First-principles data

HSE06+D3(BJ) run on LuInS₃ in No. 36, in the unit cell of ScInS₃ finished: computed min. direct gap = 2.963 eV, median photon energy hν for optical transitions = 6.894 eV
hybrid DFT (HSE06) run on Pb₃Sn₃S₂Se₄ in No. 164 finished: computed min. direct gap = 0.250 eV
hybrid DFT (HSE06) run on Mg₂Mo₃O₈ in No. 12 (remark: doubtful) finished: computed min. direct gap = 0.557 eV
AM05 run on Rb₂NaCoH₆ in No. 164, +3.6% shear deformation between [0001] and [11̄00] finished: computed min. direct gap = 1.905 eV